DFT results

Compound & System & Functional & Remark & log10 uptake rate on Ru(0001) minus log10 uptake rate on SiO$_2$ at 150 °C & log10 uptake rate on Ru(0001) minus log10 uptake rate on SiO$_2$ at 250 °C & log10 uptake rate on Ru(0001) minus log10 uptake rate on SiO$_2$ at 350 °C \\
\hline
bare Ru(0001) versus amorphous SiO2 with 4.1 OH per nm² & initial uptake of bis(cyclopentadienyl)ruthenium after the inhibitor butanal (100 Pa; a layer with a one-molecule gap in each cell wherever it stays), precursor at 10 Pa & transition-state theory on rev-vdW-DF2//r2SCAN+rVV10 (no better than guessing on published processes) & this method missed its lab check on sticking probabilities; first steps on ideal surfaces, not a film's selectivity; one patch of a glass that a learned potential made; the slab has a lower form; this approach missed its lab check on selectivity; uptake on Ru(0001) may be too high & 18.1 & 14.5 & 11.8 \\